Computed values

PET-OMat-S (machine-learned potential) gives tetragonal Nb5Cu (P4/mmm) a B0 of 169 GPa.
PBEsol predicts that monoclinic Sr2PdTeO6 (C2/m) has a B0 of 118 GPa.
PET-OMAD-S (machine-learned potential) predicts that tetragonal MgNb2Ir3 (P4/mmm) has a B0 of 201 GPa.
rev-vdW-DF2 predicts that monoclinic ordered In0.75Ga0.25S (Cm) has a B0 of 30 GPa.
r2SCAN gives hexagonal MnIr3 (P6_3/mmc) (remark: not the ground state) a B0 of 253 GPa.
HSE06 predicts that cubic BaAu4Bi (F-43m) has a B0 of 82 GPa.
PBEsol predicts that tetragonal ScMnS2 (P4/mmm) has a B0 of 83 GPa.
PBEsol gives orthorhombic ordered NbAs0.375P0.625 (Pmm2) a B0 of 193 GPa.
SevenNet-0 (machine-learned potential) gives monoclinic Ga4B2N4AsP (Cm) a B0 of 105 GPa.
HISS predicts that tetragonal Y3Pt2Ni (P4/mmm) has a B0 of 106 GPa.
r2SCAN gives tetragonal Ni2AuZn (P4/mmm) a B0 of 178 GPa.
PBEsol gives rhombohedral PdPt3Se8 (R-3) (remark: doubtful: differences from other cells or methods may come from unequal k-meshes, smearings or other settings) a B0 of 123 GPa.
PBEsol gives cubic ordered ScZr0.75Ti0.25Co2 (Pm-3m) a B0 of 145 GPa.
PET-OMat-S (machine-learned potential) predicts that trigonal Na2CdSTe (P3m1) has a B0 of 25 GPa.
PBEsol gives SrMgCu2Zn2 (P-3m1) a B0 of 58 GPa.
PBEsol predicts that monoclinic AgBS2 (P2_1) has a B0 of 45 GPa.
r2SCAN predicts that monoclinic Hf5TiSi6 (C2) has a B0 of 159 GPa.
PBEsol gives tetragonal Y2Ge3N4O3 (P-42_1m) a B0 of 139 GPa.
MACE-MPA-0 (machine-learned potential) gives orthorhombic TaNbRu3 (Cmcm) a B0 of 210 GPa.
PET-OMat-S+D3(BJ) (machine-learned potential) gives Ag2ZnBr4 (P-42m) a B0 of 18 GPa.
PBEsol gives rhombohedral Zr3N (R-3c) a B0 of 142 GPa.
PET-OMat-S (machine-learned potential) gives Ni3Al2AgCu9 (Cm) a B0 of 140 GPa.
rVV10 gives monoclinic PtNb2S4Se2 (C2/m) a B0 of 44 GPa.
PET-OMat-S (machine-learned potential) predicts that monoclinic Mg3YLu3Co2 (Pm) has a B0 of 46 GPa.
SevenNet-0 (machine-learned potential) predicts that RbMgAgTe2 (I-4m2) has a B0 of 12 GPa.
PET-OMAD-S (machine-learned potential) gives orthorhombic ordered In0.2Ga0.6Al0.2P0.6As0.4 (C222) a B0 of 70 GPa.
r2SCAN predicts that monoclinic AgAlSiTe2Se2 (C2) has a B0 of 34 GPa.
rVV10 predicts that monoclinic TaSn3S6Se2 (Pm) has a B0 of 34 GPa.
PET-OMat-S+D3(BJ) (machine-learned potential) predicts that MgZn3Si4N8 (C2) has a B0 of 194 GPa.
r2SCAN predicts that TaRuCoGa (F-43m) has a B0 of 229 GPa.
PET-OMAD-S (machine-learned potential) gives hexagonal TiHfZr7 (P-6m2) a B0 of 97 GPa.
PBEsol predicts that KHBr2 (I4/mcm) has a B0 of 13 GPa.